Simulation summary

Within LDA, the ordered Cd0.5Zn0.5Se(11-20) surface (space group P3m1) (6.2 Å film) is found to have an ionization potential (IP) of 5.9 eV. Within PBE+U, the Li2Zn2PAs(11-20) surface (space group R3m) (8.3 Å film) is found to have an ionization potential (IP) of 4.2 eV. A sheet of SnSSe (space group P2/m) (1 layer) was studied in r2SCAN+D3(BJ), where its ionization potential (IP) equals 6.4 eV. Within PBE+D3(BJ), a 2D sheet of WMoSTe3 (space group Cm) (1 layer) (remark: doubtful) is found to have an ionization potential (IP) of 5.1 eV.